Calculated properties

Compound	Symmetry	Case	Method	Remark	Result
Cu<sub>3</sub>Sn	P6<sub>3</sub>/mmc, hexagonal	uniaxial strain ε = +1.5% along [1-100]	DFT-PBEsol	doubtful: the k-mesh, or the interpolation on it, may be too coarse	strain energy per atom 0.481 meV per atom
BrIn<sub>2</sub>Ni<sub>3</sub>P	R3m, rhombohedral	+2% biaxial strain parallel to (0001), zero out-of-plane strain	PET-OMat-S (machine-learned potential)	-	strain energy per atom 6.374 meV per atom; mean biaxial stress (tension positive) 2.764 GPa
Bi<sub>2</sub>O<sub>7</sub>Ru<sub>2</sub>	Fd-3m, cubic	-1% (001) biaxial strain	PET-OMat-S+D3(BJ) (machine-learned potential)	-	strain energy per atom 2.230 meV per atom; mean biaxial stress (tension positive) -2.932 GPa
GaIn<sub>3</sub>S<sub>2</sub>Se<sub>2</sub>	P3m1, trigonal	-2.4% (0001) biaxial strain	PET-OMat-S+D3(BJ) (machine-learned potential)	-	strain energy per atom 8.960 meV per atom; mean biaxial stress (tension positive) -2.354 GPa
cubic Na<sub>2</sub>S	-	+1% (001) biaxial strain	DFT-PBE	-	strain energy per atom 0.491 meV per atom; mean biaxial stress (tension positive) 0.597 GPa
B<sub>4</sub>Ru	Pnnm, orthorhombic	uniaxial strain ε = -1.2% along [100]	PET-OMAD-S (machine-learned potential)	-	strain energy per atom 1.021 meV per atom; axial stress under uniaxial loading (tensile positive) -3.305 GPa
Sn2GeSi	C2/m	+4.5% biaxial strain in the (100) plane	PW91	-	strain energy per atom 38.03 meV per atom; mean biaxial stress (tension positive) 4.345 GPa
ordered W<sub>0.5</sub>Mo<sub>0.5</sub>O<sub>3</sub>	P4mm, tetragonal	+1.5% biaxial strain parallel to (001), zero out-of-plane strain	PET-MAD-S 1.6 (machine-learned potential)	-	strain energy per atom 8.443 meV per atom; mean biaxial stress (tension positive) 6.274 GPa
YAlO3	R-3c	-1% biaxial strain in the (0001) plane	DFT-PBE	-	strain energy per atom 3.122 meV per atom; mean biaxial stress (tension positive) -4.915 GPa
HfNZr	Pm, monoclinic	-0.75% (001) biaxial strain	PET-OMat-S (machine-learned potential)	-	strain energy per atom 1.898 meV per atom; mean biaxial stress (tension positive) -0.030 GPa
Mn2Fe2CoNi3	P4mm	+3% biaxial strain in the (001) plane	PET-OMat-S (machine-learned potential)	-	strain energy per atom 5.507 meV per atom; mean biaxial stress (tension positive) 1.085 GPa
CHf<sub>4</sub>N<sub>3</sub>	Cmmm, orthorhombic	uniaxial strain ε = -3% along [100]	PET-MAD-S 1.6 (machine-learned potential)	-	strain energy per atom 11.66 meV per atom; axial stress under uniaxial loading (tensile positive) -10.42 GPa
alpha-GeSe	Pnma	-1% biaxial strain in the (100) plane	DFT (LDA)	-	strain energy per atom 1.628 meV per atom; mean biaxial stress (tension positive) -1.233 GPa
ordered ZnS<sub>0.5</sub>Se<sub>0.5</sub>	P3m1, trigonal	-1.5% (0001) biaxial strain	Stillinger-Weber (force field)	-	strain energy per atom 4.354 meV per atom; mean biaxial stress (tension positive) -2.241 GPa
Cl<sub>3</sub>K<sub>2</sub>Na	P-3m1, trigonal	-1.2% (0001) biaxial strain	SevenNet-l3i5 (machine-learned potential)	-	strain energy per atom 0.811 meV per atom; mean biaxial stress (tension positive) -0.377 GPa
Hf<sub>2</sub>O<sub>8</sub>SiSn	I-4m2, tetragonal	+2.4% [110] uniaxial strain, lateral dimensions fixed	DFT (r2SCAN)	-	strain energy per atom 5.738 meV per atom; axial stress under uniaxial loading (tensile positive) 6.292 GPa
Li4TaBiNb2O12	R3	-3% uniaxial strain along [0001]	DFT-PBEsol	-	strain energy per atom 6.056 meV per atom; axial stress under uniaxial loading (tensile positive) -5.922 GPa
In8PAs7	R3	+0.75% uniaxial strain along [1-100]	PET-OMat-S+D3(BJ) (machine-learned potential)	-	strain energy per atom 0.271 meV per atom; axial stress under uniaxial loading (tensile positive) 0.471 GPa
TaTe<sub>4</sub>W	-	sheet, strained +1.5% along both in-plane axes	MACE-MPA-0 (machine-learned potential)	-	strain energy per atom 4.621 meV per atom; average in-plane stress (tensile positive) 1.239 N/m
AlGaN<sub>3</sub>Sc	I4mm, tetragonal	+3% [110] uniaxial strain, lateral dimensions fixed	MACE-MPA-0 (machine-learned potential)	-	strain energy per atom 8.109 meV per atom; axial stress under uniaxial loading (tensile positive) 8.072 GPa
Fe<sub>6</sub>Ge<sub>2</sub>Si<sub>3</sub>Sn	P3m1, trigonal	uniaxial strain ε = +2.4% along [0001]	SevenNet-0 (machine-learned potential)	-	strain energy per atom 3.658 meV per atom; axial stress under uniaxial loading (tensile positive) 3.689 GPa
RuAsP	Pmn21	-2.25% uniaxial strain along [001], other dimensions held	PET-MAD-S 1.6+D3(BJ) (machine-learned potential)	-	strain energy per atom 9.830 meV per atom; axial stress under uniaxial loading (tensile positive) -9.375 GPa
ordered Cd<sub>0.2</sub>Zn<sub>0.8</sub>S	R3m, rhombohedral	+2.4% (0001) biaxial strain	Stillinger-Weber (force field)	-	strain energy per atom 10.28 meV per atom; mean biaxial stress (tension positive) 3.424 GPa
Sb<sub>2</sub>Se<sub>5</sub>Sn<sub>2</sub>	Cm, monoclinic	+0.8% (001) biaxial strain	DFT-PBEsol	doubtful	strain energy per atom 1.080 meV per atom
1T-HfSe2	P-3m1	+0.8% biaxial strain in the (0001) plane	PET-OMAD-S+D3(BJ) (machine-learned potential)	-	strain energy per atom 1.132 meV per atom; mean biaxial stress (tension positive) 0.995 GPa
ordered HgS<sub>0.5</sub>Se<sub>0.5</sub>	P3m1, trigonal	+2% (0001) biaxial strain	SevenNet-0 (machine-learned potential)	-	strain energy per atom 4.745 meV per atom; mean biaxial stress (tension positive) 1.290 GPa
GeIn<sub>2</sub>O<sub>7</sub>Si	Cm, monoclinic	+1.5% shear deformation between [100] and [010]	DFT-PBEsol	-	strain energy per atom 0.413 meV per atom; σ<sub>shear</sub> 0.758 GPa
AlMn<sub>3</sub>	I4/mmm, tetragonal	+2% biaxial strain parallel to (001), zero out-of-plane strain	DFT (r2SCAN)	doubtful	strain energy per atom 6.982 meV per atom; mean biaxial stress (tension positive) 4.093 GPa
ZrMoS4	-	sheet, +1% biaxial strain in its plane	PET-OMat-S (machine-learned potential)	-	strain energy per atom 2.628 meV per atom; average in-plane stress (tensile positive) 1.250 N/m
GaSbSe<sub>2</sub>Te	-	sheet, strained -0.5% along both in-plane axes	DFT-PBEsol	-	strain energy per atom 0.538 meV per atom; average in-plane stress (tensile positive) -0.494 N/m
GeSi2O6	C2	+2% biaxial strain in the (001) plane	DFT-PBEsol	-	strain energy per atom 1.974 meV per atom; mean biaxial stress (tension positive) 1.418 GPa
KLaO<sub>6</sub>Ti<sub>2</sub>	Amm2, orthorhombic	+0.5% (001) biaxial strain	RPBE	-	strain energy per atom 0.444 meV per atom; mean biaxial stress (tension positive) 1.474 GPa